4H-SiC (space group P63mc), interstitial H next to interstitial O, 4H polytype, charge 0, spin 1/2, about C1 symmetry, nucleus: C with 4 Si at 1.87 to 1.90 Å, 4.57 Å from the atom with the most spin by DD-PBE0 on HSE06 geometries (remark: this charge is never the stable one) => A$_{iso}$(¹³C) 23.2 MHz, b(¹³C) (where A∥ = a + 2b) 1.16 MHz, spin density integrated over the atom's Voronoi cell 0.014 electrons
C (space group Fd-3m), F on C's site, charge -2, spin 1/2, about Cs symmetry, nucleus: C with 4 C at 1.53 to 1.55 Å, 2.33 Å from the atom with the most spin, mean of 2 alike by PBEsol on HSE06 geometries => A$_{iso}$(¹³C) 24.9 MHz, b(¹³C) (where A∥ = a + 2b) 2.34 MHz, spin density integrated over the atom's Voronoi cell 0.021 electrons